Simulation summary

LAK on r2SCAN geometries predicts that an In atom (neighbours O at 2.13, 2.15, 2.15, 2.24, 2.29 and 2.50 Å; nearest metal Ga at 3.09 Å; 2.07 Å from the defect) at an O vacancy (charge +1; the missing O was bonded to 1 In, 1 Ga and 2 Zn; nearest metals Ga at 2.0 Å, In at 2.1 Å, Zn at 2.7 Å, Zn at 2.8 Å and In at 3.3 Å) in low-density a-InGaZnO4 (ρ = 4.75 g/cm³) (remark: a learned potential made the glass; this form is never the stable one in HSE06) has a site-projected s spin magnetisation (PAW sphere) of 0.004 electrons, a p contribution to the atom's net spin in its projector augmented-wave (PAW) sphere of 0.001 electrons and an atomic d spin population ρd within the PAW radius of 0.001 electrons.